Computed values

According to r²SCAN+D3(BJ), ScNbO₄(110) surface (C2/m) (11.1 Å film) has an ionisation energy of 7.27 eV.

According to MGGAC, AgTlO₂(112̄0) surface (R3̄m) (3.4 Å film) has an ionisation energy of 5.63 eV.